Calculations on K₂Nb₂Si₃O₁₂ (P2₁3, No. 198) (compare: mixture) with LDA against the same mixture yield a formation energy with respect to competing phases (LDA) of 15 meV per atom.
Calculations on Heusler LuCu₂In (compare: mixture) with LDA against the same mixture yield a formation energy with respect to competing phases (LDA) of 32 meV per atom.